## tetragonal HfNi2Si2 (space group P4/nmm), Hf-site Ti, 1 in 8
r²SCAN+SOC results
ΔE_sub: 0.6 eV

## rhombohedral La2PtAl (space group R3m), Al-site Sn, 1 in 8
PBEsol results
ΔE_sub: -0.3 eV